Calculated properties

| formula | space group | case | theory | remark | result |
|---|---|---|---|---|---|
| Ir(111) with an adatom | - | reaction Ir* + Hacac(g) → Ir(acac)(g) + 0.5 H2(g) at the added Ir atom (originally bonded to 3 Ir), simulation cell with a 1.59 nm² cross-section parallel to the surface | r2SCAN+rVV10 | not checked against measurements | net reaction energy per atom removed 3.66 eV |
| gaseous Mo(NtBu)H⁻ | - | triplet, anion of: (tert-butylimido)hydridomolybdenum | PBE0-D3(BJ)//ωB97X-D3(BJ) | the singlet is spin-contaminated, so the true gap is probably about twice this; a ground state's spin is unsure | electronic energy of the singlet state with respect to the triplet state 0.31 eV |
| β-Si$_{3}$N$_{4}$(0001) with 6.0 NH$_{2}$/nm² and 6.0 NH/nm² | - | band of the C-C stretch of CH bonded to two C and Hf (mixed with the skeletal bend at Hf bonded to five C and three N; the lower in wavenumber of 2 such; one mode per cell) at the reacting site after the step N-H* + HfCp(NMe2)3 → N-Hf(C5H5)(NMe2)2* + HNMe2, cell covering 1.5 square nanometres | r2SCAN+rVV10 | not checked against measurements; the product may have lower forms | IR intensity per cell with the field normal to the surface 0.5 km/mol |
| decomposition of chemisorbed or physisorbed RhCl$_{2}$ to surface-bound RhCl and Cl on Al/Rh-terminated RhAl(110) | - | - | RPBE//rev-vdW-DF2 | this method puts whole depositions too far uphill | reaction energy at infinite separation of the adsorbed species 0.19 eV |
| amorphous form of InGaZnO$_{4}$ | - | Zn atom (neighbours O at 1.93, 1.94, 2.04 and 2.08 Å; nearest metal Zn at 2.90 Å; 2.61 Å from the defect) at interstitial H (charge +1; as a hydroxyl; nearest metals Zn at 2.3 Å, Ga at 2.5 Å, Zn at 2.6 Å, Ga at 2.7 Å and Zn at 3.4 Å) | LAK ΔSCF on r2SCAN geometries | not checked against measurements; a learned potential made the glass; without the cell's charged background, about 0.2 eV higher per unit of positive charge | ΔE$_{B}$(Zn 2p) with respect to the pristine-film Zn average 0.43 eV |
| surface reaction SiBr$_{3}$I(a) → SiBr$_{2}$I(a) + Br(a) on the Si termination of hexagonal MoSi$_{2}$(10-11) | - | - | harmonic transition-state theory on RPBE//rev-vdW-DF2 | the surface itself rearranges | log10 of the reverse rate coefficient in s⁻¹ per surface site at 300 °C, for unit coverages of the reacting species 0.6; log10 γ at 300 °C, γ = reaction probability per gas-surface collision -14.5 |
| gaseous HfCl3(OAc)⁻ | - | doublet, anion of: (acetato)trichlorohafnium | ωB97X-D3(BJ) | - | Hirshfeld charge q(Hf) 0.39 e; Hirshfeld (stockholder) charge of each Cl atom -0.34 e; Hirshfeld charge on the acetato ligand -0.36 e; Hirshfeld N$_{α}$ − N$_{β}$ for the Hf atom 0.89; minimum stockholder (Hirshfeld) spin population at an individual Cl atom 0.01; maximum Hirshfeld spin population on a single Cl atom 0.02 |
| thermal ALD of PtSi on Si-terminated PtSi(011) (axes b < a < c) from PtF6, then Si3H8 | - | doses: 10 Pa for 2 s then 100 Pa for 10 s, with 5 s purges | a mean-field microkinetic model on r2SCAN+rVV10//rev-vdW-DF2 (worse than guessing on published processes) | this model missed its lab check; some by-products' volatility is assumed; saturation is unsure, as dense layers rebuild the surface; a dose's limit may be the assumed depth at some temperatures | maximum deposition temperature within the ALD window, scanned from 50 to 400 °C 400 °C |
| vacancy-compensated Ga-doped ZrO$_{2}$ (monoclinic, P21/c) with 6.25% Ga on cation sites and 1.56% vacancies on O sites | - | film constrained in plane to the (001) net of the polar phase, biaxially strained by +1%, own lowest-energy orientation, alloy modeled by one Zr$_{30}$Ga$_{2}$O$_{63}$ SQS | DFT-LDA | not checked against measurements | shortest lattice parameter of the pseudocubic cell 5.057 Å; intermediate pseudo-cubic cell parameter 5.137 Å; largest of the three pseudocubic cell lengths 5.249 Å |
| additional Cl atom in a-Ta$_{2}$N | - | in one cell, at the most stable site, with nearby atoms Ta 2.40, Ta 2.63, Ta 2.81, Ta 2.83, Ta 2.87, Ta 2.89 Å away | r2SCAN meta-GGA | a most stable site has a host atom moved to another place, and a lower one may have been missed; a learned potential made the glass | q$_{Bader}$(Cl) -0.77 e; Cl partial volume (approx.) 18.1 Å^3; displacement of the most displaced host atom (N) 2.72 Å |
| wurtzite ZnO | P63mc | vacancy of Zn next to interstitial H, charge -1, Cs symmetry, local vibrational mode: the 3rd highest of 5 found about its light atoms, a bend or wag of H across its bond to O | r2SCAN meta-GGA | further local modes may be missing | harmonic frequency 875 1/cm; harmonic frequency with the defect's H replaced by D 655 1/cm; harmonic wavenumber after ¹⁶O → ¹⁸O isotopic substitution of one oxygen atom 0.98 Å from the defect's hydrogen 871 1/cm |
| an O vacancy near the interface of amorphous Al2O3 on β-Ga2O3(-201) | - | 2.6 Å into the amorphous Al2O3 from interface 2, at a site bonded to 3 Al | HSE06 hybrid DFT | one site in one model | integrated spin density in charge state +2 0.00 μ_B; smallest Al-Al interatomic distance across the vacant site (charge state +2) 3.07 Å |
| N_O in amorphous In-Ga-Zn-O (In:Ga:Zn = 1:2:1) | - | averaged over sites, Fermi level at E$_{C}$, chemical potentials from ½N$_{2}$ and ½O$_{2}$ | HSE06 (relaxed in HSE06) | a learned potential made the glass; not checked against measurements, and a related check on crystals missed | defect formation energy, q = +1 5.61 eV; defect formation energy, q = 0 4.60 eV; defect formation energy, q = -1 3.60 eV |
| bare Mo(110) | - | Mo(CO)6 adsorbed on a full inhibitor layer of hexafluoroacetylacetone (enol) (bound by Hhfac → C5HO2F6* + ½ H2; 2.6 per nm²), less one molecule per cell,, 1.54 nm² cell, gas at 10 Pa | transition-state theory on rev-vdW-DF2//r2SCAN+rVV10 | not checked against measurements; with estimated vibrations | log10 θ$_{mol}$,eq (fractional, non-reactive) at 250 °C -7.4 |
| Si nitride Si-N bond cleavage by NH$_{2}$O⁻ (SiF$_{3}$-N(SiH$_{3}$)$_{2}$ cluster, aqueous phase) | - | 3 extra explicit H2O, [etchant] = 1 M, associative pathway | ωB97M-V/C-PCM//B3LYP-D4 | this method missed its lab check; rough, as its top isn't a saddle; ωB97M-V's Si-N barriers are far below those from measured etch rates | activation free energy at 25 °C (largest rise from the reactants or any earlier minimum) 344.7 kJ mol⁻¹; log10 of the per-bond transition state theory rate in s⁻¹ at 25 °C in 1 M etchant -47.6 |
| Si(111), with one F on each top Si atom | - | etch step (*Si)2SiF2 + F(g) → (*Si)SiF3 + *Si• (F• breaking the Si-Si back bond; once the site has reacted with 1 F2), 1.15 nm² cell | RPBE//r2SCAN+rVV10 | not checked against measurements; an adsorbed atom starts beneath the surface; the path was followed in a higher electronic state | reaction energy with the separated reactants as the zero of energy -3.97 eV |